Calculated properties

## Ba2Cu4Zn5 in C2/m, No. 12
BLYP results
DOS near E_F (about ±0.4 eV): 0.444 states/eV per atom

## AuMn3N in Pm-3m, No. 221
vdW-DF-C09 results
remark: not the ground state
DOS near E_F (about ±0.4 eV): 0.597 states/eV per atom
degree of spin polarisation around E_F: -9.16 %
largest on-site spin moment: 3.266 μB

## AgAu7Ga2Sb2 in I4/mmm, No. 139, neutral Au vacancy (10-fold site), 24-atom simulation cell
PBEsol results
DOS near E_F (about ±0.4 eV): 0.387 states/eV per atom

## C2HfTa3 in P-3m1, No. 164, Nb substitutional on Hf, 1 out of 6
rMS-RPBEl results
DOS near E_F (about ±0.4 eV): 0.480 states/eV per atom

## Ir9V2Zn in P4/mmm, No. 123, Ti substitutional on vanadium, 1 out of 8
r2SCAN results
DOS near E_F (about ±0.4 eV): 0.752 states/eV per atom

## Ga5MoSc2 in I4mm, No. 107, Zr substitutional on Sc, 1 out of 8
N12 results
DOS near E_F (about ±0.4 eV): 0.450 states/eV per atom

## Sr2Ir2InSi in P4mm, neutral Ir-on-In antisite, 24-atom cell
r2SCAN+SOC results
remark: doubtful: the average over energy may be far from the value at the Fermi level itself, and can even change the other way
DOS near E_F (about ±0.4 eV): 0.438 states/eV per atom

## Ti2Ta2AlC3 in P3m1, N substituting for C (site 2 of 6), 16.7% N
r2SCAN results
DOS near E_F (about ±0.4 eV): 0.308 states/eV per atom